{"compound": "the reaction HCOOH* + O* → HCOO* + OH* on Mo(111)", "method": "harmonic transition-state theory on optB88-vdW//rev-vdW-DF2", "remark": "the same calculation in rev-vdW-DF2 missed its lab check on barriers", "log10 of the forward rate constant in s⁻¹ (200 °C, per site at unit coverages)": 12.9, "log10 of the forward rate constant in s⁻¹ (300 °C, per site at unit coverages)": 12.8, "log10 of the forward rate constant in s⁻¹ (400 °C, per site at unit coverages)": 12.7, "log10 of the backward rate constant in s⁻¹ (300 °C, per site at unit coverages)": 8.3}
{"compound": "reaction N2H4* + Cl* → NH2NH* + HCl* on the Rh(211) surface", "method": "harmonic transition-state theory on optB88-vdW//rev-vdW-DF2", "remark": "the same calculation in rev-vdW-DF2 missed its lab check on barriers; freeing the products takes more than this barrier; a reactant or product has no intact minimum", "log10 of the forward rate constant in s⁻¹ (200 °C, per site at unit coverages)": -1.9, "log10 of the forward rate constant in s⁻¹ (300 °C, per site at unit coverages)": 0.9, "log10 of the forward rate constant in s⁻¹ (400 °C, per site at unit coverages)": 2.9}
{"compound": "cleavage of adsorbed BH2OC(CF3)(CHC(CF3)(O)) into surface-bound hexafluoroacetylacetonate and BH2 on the (0001) face of ruthenium", "system": "hfac: hexafluoroacetylacetonate", "method": "harmonic transition-state theory on r2SCAN+rVV10//rev-vdW-DF2", "remark": "the same calculation in rev-vdW-DF2 missed its lab check on barriers", "log10 of the forward rate constant in s⁻¹ (200 °C)": 5.4, "log10 of the forward rate constant in s⁻¹ (300 °C)": 6.7, "log10 of the forward rate constant in s⁻¹ (400 °C)": 7.7, "log10 of the backward rate constant in s⁻¹ (300 °C, per site at unit coverages)": 8.4, "log10 of the reaction probability per collision from the gas (300 °C)": 0.0}